{"formula": "bare monoclinic ZrO2(001)", "case": "etch step *OH + *OH → *O + H2O(g) (H2O forming from OH and a neighbouring OH; once the site has reacted with 2 HCl), 1.07 nm² cell", "xc": "rev-vdW-DF2//r2SCAN+rVV10", "remark": "not checked against measurements; the initial surface may have a lower form; the product is barely a minimum; the surface is metastable, as it has a lower form", "reaction energy (to the adsorbed products, before desorption) [eV]": 1.17}
{"formula": "surface reaction CH3CH2I_ads → CH2CH2I_ads + H_ads on Rh(111) with 6.0 × 10¹⁴ cm⁻² of preadsorbed Cl", "case": "periodic surface cell of 1.01 square nanometres", "xc": "rev-vdW-DF2", "remark": "not checked against measurements", "reaction energy (each species adsorbed separately) [eV]": 0.61}
{"formula": "the reaction Ni(EtCp)2* → Ni(EtCp)* + (EtCp)* on Ni/Si-terminated NiSi(111) precovered with 1.3 (EtCp) per nm²", "case": "1.54 nm² cell", "xc": "RPBE//rev-vdW-DF2", "remark": "this method puts whole depositions too far uphill", "reaction energy (each species adsorbed separately) [eV]": -1.73}
{"formula": "HCHO–H bond-breaking step CH2OH* → HCHO* + H* on Al-terminated D023-ZrAl3(110)", "xc": "RPBE//rev-vdW-DF2", "remark": "not checked against measurements", "reaction energy (each species adsorbed separately) [eV]": -0.32}